Calculated properties

Within r²SCAN, Ti<sub>5</sub>Co<sub>2</sub>GaC<sub>5</sub> (P4/mmm) is found to have a magnetic moment of 0.0 μ_B/atom.
The (101) surface of VPdAu (Imm2) was studied in r²SCAN, where its specific surface energy equals 1.8 J/m^2.
Within GGA-PBEsol, Fe<sub>3</sub>Zn (P6<sub>3</sub>/mmc) is found to have a magnetic moment of 1.4 μ_B/atom.
La<sub>2</sub>PdAg<sub>2</sub>Bi<sub>4</sub> (Amm2) was studied in r²SCAN+rVV10, where its calculated band gap E<sub>g</sub> equals 0.0 eV.
PtWCl<sub>6</sub> (P2/m) was studied in r²SCAN+rVV10, where its calculated minimum vertical gap between the valence and conduction bands equals 0.65 eV.
Within PET-MAD, harmonic, on a structure that the potential relaxed and DFT didn't, BaTaAg (Pmmn) is found to have a frequency of the softest zone-centre optic mode with a machine-learning interatomic potential (negative when imaginary) of 4 cm^-1, a highest zone-centre mode wavenumber from an ML force field neglecting LO/TO splitting of 154 cm^-1, a minimum phonon frequency over cell-doubling q-points with a machine-learned interatomic potential (negative values denote imaginary frequencies) of 2 cm^-1, a MLIP minimum phonon frequency ω<sub>min</sub> (negative if imaginary, otherwise 0) of 0 cm^-1, a phonon ω<sub>max</sub> (MLIP) of 160 cm^-1 and a ⟨ω<sub>ph</sub>⟩ (ML potential) of 86 cm^-1.
Ag<sub>2</sub>Mg<sub>2</sub>SiO<sub>5</sub> (P2<sub>1</sub>/m) was studied in r²SCAN, where its atomic volume equals 13 Å3/atom.
Within r²SCAN+U, by a search for non-collinear orders, Cu2Co5O8 (P2/m) is found to have a total magnetization from a noncollinear calculation of 0.00 μB per formula unit.